1. Bi6Sb2AsPO8Cl2 [P1, no. 1]: MACE-MPA-0 (machine-learned potential) average volume per atom 20.4 Å^3/atom
2. rutile iridium oxide, neutral interstitial O (O_{i}), oxygen-rich, 24 atoms/cell: MACE-MPA-0 (machine-learned potential) energy of formation 2.93 eV